Computed values

Within r2SCAN, the (110) surface plane of CsCl-type MgRh (space group Pm-3m) is found to have a work function of 4.33 eV.
Within r2SCAN, the (112) surface plane of orthorhombic PrGeSi (space group Imma) is found to have a work function of 3.92 eV.
Within r2SCAN, the (01-12) surface plane of rhombohedral La₂Al₁₇ (space group R-3m) is found to have a work function of 3.89 eV.
Experimentally, TaB (Cmcm) has a work function of 2.89 eV. The (010) surface plane of CrB-type TaB was studied in r2SCAN, where its work function equals 4.82 eV.
The (013) surface of Ru2Ge (space group Pnma) was studied in r2SCAN, where its work function equals 4.74 eV.
The (001) surface of Ti2Ag (space group I4/mmm) was studied in r2SCAN, where its work function equals 4.07 eV.
Within r2SCAN, the (01-18) surface of Sc4As3S (space group R-3m) is found to have a work function of 3.67 eV.
The (10-10) surface plane of hexagonal Ti₃PtC₂ (space group P6₃/mmc) was studied in r2SCAN, where its work function equals 4.23 eV.
Within r2SCAN, the (001) surface plane of tetragonal Zr₂PdSb₃ (space group P-4m2) is found to have a work function of 4.86 eV.
Within r2SCAN, the (110) surface plane of tetragonal ScTiO (space group P4/nmm) is found to have a work function of 3.18 eV.
Within PBEsol, the (112) surface plane of tetragonal Tc₅Si₃ (space group I4/mcm) is found to have a work function of 4.79 eV.
The (10-1) surface plane of monoclinic Sr₇Au₅ (space group C2/m) was studied in r2SCAN, where its work function equals 2.52 eV.
The (231) surface plane of tetragonal Co₄Pt (space group I4/m) was studied in r²SCAN+rVV10, where its work function equals 4.74 eV.
Within r²SCAN+D4, the (0001) surface plane of 1T-TiSe₂ is found to have a work function of 5.52 eV.
The (110) surface plane of cubic Ca₃Rh₄Sn₄ (space group I-43m) was studied in r2SCAN, where its work function equals 3.45 eV.
Within r2SCAN, the (201) surface plane of tetragonal Ba₃InN (space group P4/mbm) is found to have a work function of 2.46 eV.